Computed values

Tl2TiCl5F [I4mm]; r²SCAN+rVV10 shifted to the HSE06 gap; photon energy at which the direct absorption coefficient reaches 1 μm⁻¹: 3.33 eV; calculated absorption threshold measured from the band-gap energy: 0.56 eV; photon energy at which the direct absorption coefficient reaches 10 μm⁻¹: 3.50 eV; optical absorption coefficient for vertical transitions at a wavelength of 589 nm: 0.00 per μm; photovoltaic efficiency limit of a 0.5 μm film from direct optical transitions: 1.9 %
CuU3O10 [P-1, no. 2]; r²SCAN shifted to the HSE06 gap; photon energy at which the direct absorption coefficient reaches 1 μm⁻¹: 3.57 eV; calculated absorption threshold measured from the band-gap energy: 0.33 eV; photon energy at which the direct absorption coefficient reaches 10 μm⁻¹: 4.18 eV; optical absorption coefficient for vertical transitions at a wavelength of 589 nm: 0.00 per μm; photovoltaic efficiency limit of a 0.5 μm film from direct optical transitions: 1.2 %
Rb2PuBr2Cl4 [C2/m, no. 12]; r²SCAN+rVV10 shifted to the HSE06 gap; photon energy at which the direct absorption coefficient reaches 1 μm⁻¹: 2.75 eV; calculated absorption threshold measured from the band-gap energy: 0.10 eV; photon energy at which the direct absorption coefficient reaches 10 μm⁻¹: 4.15 eV; optical absorption coefficient for vertical transitions at a wavelength of 589 nm: 0.00 per μm; photovoltaic efficiency limit of a 0.5 μm film from direct optical transitions: 5.1 %
C7H14BiNO2S2 [P21]; r²SCAN+rVV10 shifted to the HSE06 gap; photon energy at which the direct absorption coefficient reaches 1 μm⁻¹: 4.22 eV; calculated absorption threshold measured from the band-gap energy: 0.07 eV; photon energy at which the direct absorption coefficient reaches 10 μm⁻¹: 4.40 eV; optical absorption coefficient for vertical transitions at a wavelength of 589 nm: 0.00 per μm; photovoltaic efficiency limit of a 0.5 μm film from direct optical transitions: 0.0 %